Calculated properties

Q: What does BEEF-vdW give for CaBa2O3 (Immm)?
A: The atomic volume is 19 A^3/atom.

Task: estimate the PBEsol+DMFT result for NiZrB4 (Cmmm).
Answer: largest paramagnetic-state d-shell local moment at long times 0.075 Bohr magnetons, largest instantaneous d-electron local moment 1.073 Bohr magnetons and effective mass enhancement 1.143